DFT results

| formula | symmetry | case | functional | remark | result |
|---|---|---|---|---|---|
| monoclinic F6Na3Sc (001) surface | - | top layer NaF, then F, from the bulk band edges | hybrid DFT (HSE06) | - | valence band maximum below the vacuum level 9.30 eV |
| triclinic C26H20N4O18Tb2 (1-10) surface | P-1, No. 2 | top layer H (out of C2H2O), then H, O (out of CO), H (out of CH), H (out of HO), O (out of HO), C (out of CH), C (out of CO), O, C2HO (out of C2H2O) and C, from the bulk band edges | hybrid DFT (HSE06) | 4f levels left out | valence band maximum below the vacuum level 7.42 eV |
| triclinic Al11NO15 | P1, No. 1 | Si at the Al position, Wyck. 1a, frac. coords. 0.52 0.24 0.86 | r2SCAN with HSE06 band edges | - | unpaired electron number in the q = +1 state 0.00; unpaired electron number in the q = 0 state 1; unpaired electron number in the q = -1 state 0.00 |
| trigonal CN2O2Sm2 | P-3m1, No. 164 | N vacancy | r2SCAN with HSE06 band edges | further charges may be stable; 4f levels left out | (+/0) CTL above the VBM 4.06 eV; (+/0) CTL below the CBM 0.99 eV; (0/−) CTL above the VBM 4.56 eV; (0/−) CTL below the CBM 0.49 eV; (−/2−) CTL above the VBM 4.74 eV; (−/2−) CTL below the CBM 0.30 eV |
| beta-Ga2O3 | - | Al at the Ga position neighboring a Ga vacancy | hybrid DFT (HSE06) | the host may rearrange around Al_Ga–v_Ga(-2); Al_Ga–v_Ga can rearrange into a lower defect; the host may rearrange around v_Ga(-2); v_Ga can rearrange into a lower defect | binding energy of the complex for Fermi energy at mid-gap (energy released on pairing) 0.06 eV |
| orthorhombic O5SrV2 (001) surface | Pmmn, No. 59 | top layer 2 O, then Sr | r2SCAN+U | - | surface energy γ 1.25 J/m² |
| rock-salt CaSe (110) surface | Fm-3m, No. 225 | top layer half a layer of CaSe, then CaSe | r2SCAN+rVV10 | - | isotropic surface stress f (tensile positive) 0.5 N/m |
| CaSi(BO3)2 | R-3 | Ca vacancy, in the growth that favours it most | r2SCAN with HSE06 band edges | - | formation energy for E_F in the middle of the band gap 0.95 eV |